First-principles data

Al(N(CH3)2)(EtCp) adsorbed on Al-terminated Ni2Al3(10-11) | optB88-vdW//rev-vdW-DF2 (remark: the same calculation in rev-vdW-DF2 missed its lab check) | formation energy ΔE$_{f}$ with respect to solid aluminum and gaseous CH$_{4}$, NH$_{3}$ and H$_{2}$: 6.06 eV
interstitial Cl in amorphous In-Ga-Zn oxide (In:Ga:Zn = 1:1:4), at a site where it rests at charge -1 as a chloride ion, with Cl bonded to Zn at 2.32 Å, Zn at 2.67 Å, Fermi level at the conduction band minimum, against ½Cl2 | HSE06 (remark: a learned potential made the glass; not checked against measurements; one site in one model) | defect formation energy E^f[X^q] for q = -1: -1.38 eV